Calculated properties

compound	functional	remark	transition-state energy relative to the separately adsorbed reactants [eV]
the reaction RhCl(PF3)2* + Al(CH3)2* → Al(CH3)2Cl* + Rh(PF3)2* on Rh(100)	optB88-vdW//rev-vdW-DF2	the same calculation in rev-vdW-DF2 missed its lab check; a bond is so stretched that an adsorbate may be little more than its pieces	0.21